DFT results

- aqueous species TiCl(OH)(H<sub>2</sub>O)<sub>4</sub>²⁺, octahedral, singlet: ωB97M-V/SMD//B3LYP-D4 with no outer waters Ti partial atomic charge (IAO) 1.43 e, partial charge of the coordinated chlorine atom in the intrinsic atomic orbital basis -0.36 e, average H2O ligand charge (IAO) 0.25 e, IAO partial charge of the OH ligand -0.09 e, highest IAO charge on any H atom 0.465 e